S on As's site in cubic BAs [F-43m] (charge +1, no free-carrier scattering, 1e20 defects/cm³) was studied in PBEsol (partly with r2SCAN force constants) + T-matrix and Boltzmann transport (remark: the same calculation in r2SCAN missed its lab check on dopants that give free carriers), where its lattice thermal conductivity at 300 K (with only the defect's mass change) equals 263 W/(m K) and its lattice thermal conductivity at 300 K (with only the defect's force-constant change) equals 598 W/(m K).